First-principles data

- tetragonal CsO4Br in #141, neutral vacancy on the bromine sublattice (VBr), periodic cell with 24 atoms: r²SCAN (remark: doubtful: the run may have ended in a false, metastable or unconverged electronic or spin state) net spin magnetisation per cell 3 μ_B, largest single-site spin moment (m_max) 0.521 μ_B
- wolframite-type ScTaO4 in #13, lutetium atom occupying a tantalum lattice site (LuTa), 1 out of 4: GGA-PBEsol net spin magnetisation per cell 2 μ_B, largest single-site spin moment (m_max) 0.281 μ_B
- InAl3P4 in Cm, neutral In vacancy, 48-atom cell: optB86b-vdW (remark: doubtful: the moment doesn't fit the electron count, so bands are partly filled on this k-mesh) net spin magnetisation per cell 1.751 μ_B, largest single-site spin moment (m_max) 0.261 μ_B
- CaZnAsCl, selenium atom occupying a chlorine lattice site (SeCl) in a sheet, 1 out of 8: GGA-PBEsol (remark: doubtful: the moment doesn't fit the electron count, so bands are partly filled on this k-mesh) net spin magnetisation per cell 0.546 μ_B, largest single-site spin moment (m_max) 0.048 μ_B
- tetragonal Cs2SrMgBi2 intermetallic in #115, neutral cesium-on-strontium antisite (CsSr), periodic cell with 24 atoms: GGA-PBEsol net spin magnetisation per cell 1 μ_B, largest single-site spin moment (m_max) 0.132 μ_B
- orthorhombic CdZnSeTe in #24, bismuth atom occupying a selenium lattice site (BiSe) (site 2 of 2), 1 out of 8: r²SCAN+D4 (remark: doubtful) net spin magnetisation per cell 0.333 μ_B, largest single-site spin moment (m_max) 0.079 μ_B
- MnFeBr4 in R-3m, neutral H interstitial, 24-atom cell: HISS net spin magnetisation per cell 35 μ_B, largest single-site spin moment (m_max) 4.677 μ_B
- monoclinic NaC2O2 in #14, nitrogen atom occupying an oxygen lattice site (NO) (4-fold site), 12.5% N-doped: GGA-PBEsol net spin magnetisation per cell 1 μ_B, largest single-site spin moment (m_max) 0.244 μ_B
- NbVI6 in P-31m, neutral I vacancy, 24-atom cell: r²SCAN+D3(BJ) net spin magnetisation per cell 5 μ_B, largest single-site spin moment (m_max) 2.582 μ_B
- K2CO3 in P21/c, neutral K vacancy (12-fold site), 24-atom cell: HLE17 net spin magnetisation per cell 1 μ_B, largest single-site spin moment (m_max) 0.119 μ_B
- triclinic lithium tantalum oxide LiTaO3 in #2, nitrogen atom occupying an oxygen lattice site (NO) (site 2 of 3), 1 out of 18: LDA net spin magnetisation per cell 1 μ_B, largest single-site spin moment (m_max) 0.667 μ_B
- trigonal Sc2H2ClBr3 in #156, neutral vacancy on the scandium sublattice (VSc) (site 1 of 2), periodic cell with 32 atoms: LDA net spin magnetisation per cell 1 μ_B, largest single-site spin moment (m_max) 0.263 μ_B
- orthorhombic tantalum oxide Ta2O5 in #59, chromium atom occupying a tantalum lattice site (CrTa), 25% Cr-doped: PBEsol+U net spin magnetisation per cell 1 μ_B, largest single-site spin moment (m_max) 0.900 μ_B
- cubic lutetium tin oxide Lu2Sn2O7 in #227, dysprosium atom occupying a lutetium lattice site (DyLu), 1 out of 8: PBEsol+SOC net spin magnetisation per cell 4.912 μ_B, largest single-site spin moment (m_max) 4.746 μ_B, largest magnitude of the atomic orbital moment μL 2.570 μ_B
- orthorhombic CaMn2NAs in #63, neutral interstitial calcium (Ca_i), periodic cell with 30 atoms: r²SCAN+rVV10 net spin magnetisation per cell 0.001 μ_B, largest single-site spin moment (m_max) 3.349 μ_B
- sulphotsumoite (Bi3Te2S), titanium atom occupying a bismuth lattice site (TiBi) (next to 3 Bi), 1 out of 18: HSE06+D3(BJ) (remark: doubtful) net spin magnetisation per cell 1 μ_B
- orthorhombic magnesium cadmium zinc oxide MgCdZn2O4 in #25, neutral vacancy on the zinc sublattice (VZn), periodic cell with 32 atoms: GGA-PBEsol (remark: doubtful: the moment doesn't fit the electron count, so bands are partly filled on this k-mesh) net spin magnetisation per cell 1.723 μ_B, largest single-site spin moment (m_max) 0.213 μ_B
- monoclinic zirconium iron antimonide Zr10FeSb5 in #5, scandium atom occupying a zirconium lattice site (ScZr) (6-fold site), 1 out of 20: r²SCAN (remark: doubtful) net spin magnetisation per cell 4.985 μ_B
- GaAlAs2 in P3m1, neutral Ga vacancy (site 1 of 3), 48-atom cell: r²SCAN+D3(BJ)-ATM (remark: doubtful: the moment doesn't fit the electron count, so bands are partly filled on this k-mesh) net spin magnetisation per cell 1.11 μ_B, largest single-site spin moment (m_max) 0.259 μ_B
- trigonal thallium cobalt bismuth chloride TlCoBiCl6 in #149, bromine atom occupying a chlorine lattice site (BrCl), 1 out of 18: GGA-PBEsol net spin magnetisation per cell 9 μ_B, largest single-site spin moment (m_max) 2.479 μ_B
- inverse spinel NiGa2O4 in #74, fluorine atom occupying an oxygen lattice site (FO) (next to 3 Ga and 1 Ni), 1 out of 16: r²SCAN (remark: not the ground state; doubtful: the moment doesn't fit the electron count, so bands are partly filled on this k-mesh) net spin magnetisation per cell 7.625 μ_B, largest single-site spin moment (m_max) 1.647 μ_B
- Ba3NbCr2O9 in P-3m1, neutral Nb-on-Cr antisite, 30-atom cell: HSE net spin magnetisation per cell 3 μ_B, largest single-site spin moment (m_max) 2.538 μ_B
- wolframite-type GaTaO4, platinum atom occupying a gallium lattice site (PtGa), 1 out of 4: r²SCAN+D3(BJ) net spin magnetisation per cell 1 μ_B, largest single-site spin moment (m_max) 0.545 μ_B
- Ca4IrO6 in R-3c, Nb substituting for Ir, 1 in 4: rev-vdW-DF2 net spin magnetisation per cell 2 μ_B, largest single-site spin moment (m_max) 0.556 μ_B
- CsBiNb2O7 in Pmc21, neutral Cs vacancy, 44-atom cell: GGA-PBEsol net spin magnetisation per cell 1 μ_B, largest single-site spin moment (m_max) 0.111 μ_B
- L12 Pd3Sn in #221, manganese atom occupying a tin lattice site (MnSn), 1 out of 8: GGA-PBEsol (remark: doubtful: the moment doesn't fit the electron count, so bands are partly filled on this k-mesh) net spin magnetisation per cell 5.127 μ_B, largest single-site spin moment (m_max) 4.078 μ_B
- gamma-Mg2SiO4, zinc atom occupying a silicon lattice site (ZnSi), 1 out of 8: r²SCAN net spin magnetisation per cell 2 μ_B, largest single-site spin moment (m_max) 0.296 μ_B
- rhombohedral RbK2SbBr6 in #146, neutral vacancy on the antimony sublattice (VSb), periodic cell with 40 atoms: r²SCAN+D3(BJ) net spin magnetisation per cell 3 μ_B, largest single-site spin moment (m_max) 0.437 μ_B
- SrGeP2O8 in C2/c, neutral H interstitial, 48-atom cell: vdW-DF net spin magnetisation per cell 1 μ_B, largest single-site spin moment (m_max) 0.401 μ_B
- SrInP in P3m1, neutral P vacancy, 27-atom cell: HLE17 (remark: doubtful) net spin magnetisation per cell 0.250 μ_B, largest single-site spin moment (m_max) 0.011 μ_B
- CuPN2 in I-42d, Pt substituting for P, 1 in 8: r²SCAN (remark: doubtful: the moment doesn't fit the electron count, so bands are partly filled on this k-mesh) net spin magnetisation per cell 1.103 μ_B, largest single-site spin moment (m_max) 0.297 μ_B
- ε-InSe in #187, molybdenum atom occupying an indium lattice site (MoIn) (site 2 of 2), 1 out of 16: GGA-PBEsol (remark: doubtful: the moment doesn't fit the electron count, so bands are partly filled on this k-mesh) net spin magnetisation per cell 1.108 μ_B, largest single-site spin moment (m_max) 1.173 μ_B